Interstitial C in WN (Pm-3m) (most stable site, C next to 6 W, C taken from diamond) was studied in RPBE on rescaled r²SCAN geometries (remark: not checked against measurements), where its solution energy without ZPE correction equals 0.27 eV.